| compound | space group | theory | result |
|---|---|---|---|
| orthorhombic Cl5 Cs2 Ge1 Tl1 | Cmc2<sub>1</sub> | r²SCAN+rVV10 | hull distance 40 meV/atom; E<sub>coh</sub> per atom 3.25 eV atom⁻¹; mass density 4.08 g/cc; energy of formation including the spin-orbit interaction -1.619 eV atom⁻¹ |
| orthorhombic Ga1 La1 Rh1 | Pnma | r²SCAN | colour parameter L* 78; a* -2; b* value 2; colour coordinate C* (CIELAB) 3 |
| tetragonal Pt6 Ta1 Y1 | P4/mmm | r²SCAN | colour parameter L* 81; a* -2; b* value -3; colour coordinate C* (CIELAB) 4 |
| rhombohedral Al7 Ni2 Y3 | R-3m | r²SCAN | Y 4d PDOS per atom integrated over occupied states 2.2; centroid of the occupied Y 4d PDOS (E<sub>F</sub> = 0) -1.94 eV; Ni 3d PDOS per atom integrated over occupied states 9.0; centroid of the occupied Ni 3d PDOS (E<sub>F</sub> = 0) -1.95 eV; Al 3p PDOS per atom integrated over occupied states 2.3; centroid of the occupied Al 3p PDOS (E<sub>F</sub> = 0) -3.18 eV |
| hexagonal Au1 Ce1 Sn1 | P6<sub>3</sub>/mmc | r²SCAN | Ce spin moment magnitude (with SOC) 1.07 Bohr magnetons |
| triclinic Cu7 Mg1 O20 Y8 | P1 | r²SCAN+U | magnetisation μ<sub>0M</sub> 0.025 T |
| ZnP | P-1 | r²SCAN | volume per atom 18 Å^3/atom |
| monoclinic C<sub>10</sub>H<sub>18</sub>Cl<sub>2</sub>N<sub>2</sub>O<sub>4</sub>Zn | C2/c | r²SCAN+rVV10 shifted to the HSE06 gap | zero-frequency electronic refractive index 1.62; high-frequency dielectric constant 2.61; index of refraction n for 589 nm light 1.63; zero-frequency electronic birefringence Δn(0) 0.062; Δn at 589 nm 0.065; V<sub>d</sub> 60 |